| Crystal | Symmetry | System | Method | Result |
|---|---|---|---|---|
| TaVSe5 | Pm | (001)-plane biaxial strain: +2%, cell clamped out of plane | PBE+D3(BJ) | energy relative to the unstrained structure 2.374 meV per atom; average of the two in-plane principal stresses (tension taken as positive) 0.703 GPa |
| AlGaN2 | P4/mmm | +0.5% uniaxial strain along [110] | r2SCAN | energy relative to the unstrained structure 0.200 meV per atom; axial stress under uniaxial loading (tensile positive) 1.434 GPa |